When K3Br2Cl [P-3m1] is calculated with r²SCAN+rVV10, the average electron effective mass is 0.41 mₑ.
When ordered Cd0.5Zn0.5Se0.5S0.5 [R3m] is calculated with r2SCAN meta-GGA, the average electron effective mass is 0.15 mₑ.
When RuLiRb2Br6 [C2/m] is calculated with r²SCAN+rVV10, the average electron effective mass is 7.30 mₑ.
When Mg4NaP3 [R-3m] is calculated with r2SCAN meta-GGA, the average electron effective mass is 0.40 mₑ.
When Cu2P8Se3I2 [Pbcm] is calculated with r²SCAN+rVV10, the average electron effective mass is 0.86 mₑ.
We ran r²SCAN+rVV10 on PbCaNa2Cl6 [R3] and found that its average electron effective mass is 1.50 mₑ.
We ran r²SCAN+U on SrMn2F6 [P-31m] and found that its average electron effective mass is 0.54 mₑ.
We ran r2SCAN meta-GGA on IrLi4O5 [P-1] and found that its average electron effective mass is 14.00 mₑ.
We ran r²SCAN+rVV10 on MgCa2I6 [P-31m] and found that its average electron effective mass is 0.72 mₑ.
When SnTiRbCl6 [C2] is calculated with r²SCAN+U+rVV10, the average electron effective mass is 16.00 mₑ.
We ran r2SCAN meta-GGA on SnPbBa [P3m1] and found that its average electron effective mass is 0.08 mₑ.
We ran r2SCAN meta-GGA on CaCr2O7 (calcium dichromate) [P2_1] and found that its average electron effective mass is 18.00 mₑ.
When MnCmO4 [I4_1/amd] is calculated with r²SCAN+U, the average electron effective mass is 4.10 mₑ.
We ran r²SCAN+U on CeMnP2O8 [P-3m1] and found that its average electron effective mass is 38.00 mₑ.
We ran r2SCAN meta-GGA on Ni4Zr3As4 [I-42m] and found that its average electron effective mass is 0.78 mₑ.
When TlF (thallium fluoride) [P4/nmm] is calculated with r²SCAN+rVV10, the average electron effective mass is 0.36 mₑ.
When InLa3S6 [Cmc2_1] is calculated with r²SCAN+rVV10, the average electron effective mass is 1.40 mₑ.
We ran r2SCAN meta-GGA on GaFr3F6 [Fm-3m] and found that its average electron effective mass is 0.37 mₑ.
We ran r²SCAN+rVV10 on C12H34B12N4 [P-1] and found that its average electron effective mass is 15.00 mₑ.
When CeCl2F2 [Cmmm] is calculated with r²SCAN+rVV10, the average electron effective mass is 13.00 mₑ.
When PbVO3Cl [Pnma] is calculated with r²SCAN+rVV10, the average electron effective mass is 3.90 mₑ.
We ran r²SCAN+rVV10 on Cs4RbI5 [Immm] and found that its average electron effective mass is 0.36 mₑ.
When Bi2WO10Te2 [C2/c] is calculated with r²SCAN+rVV10, the average electron effective mass is 1.30 mₑ.
We ran r2SCAN meta-GGA on ZrNpSrO6 [P-31c] and found that its average electron effective mass is 26.00 mₑ.
We ran r2SCAN meta-GGA on RbCs2F3 [I4/mmm] and found that its average electron effective mass is 0.45 mₑ.
We ran r²SCAN+U on Sr2MnSn2O8 [C2/m] and found that its average electron effective mass is 8.50 mₑ.
When C18H14F4I2N4 [C2/m] is calculated with r²SCAN+rVV10, the average electron effective mass is 14.00 mₑ.
When VZnCaF6 [P-31c] is calculated with r²SCAN+U, the average electron effective mass is 0.58 mₑ.
We ran r²SCAN+rVV10 on C9H13ClN2O6 [P2_1] and found that its average electron effective mass is 7.90 mₑ.
When Cs2TiPo3O12 [R-3m] is calculated with r2SCAN meta-GGA, the average electron effective mass is 0.47 mₑ.
When C22H14Br2F4N6O2Zn [C2] is calculated with r²SCAN+rVV10, the average electron effective mass is 8.00 mₑ.
We ran r²SCAN+rVV10 on RbBaPSe4 [P21/m] and found that its average electron effective mass is 0.83 mₑ.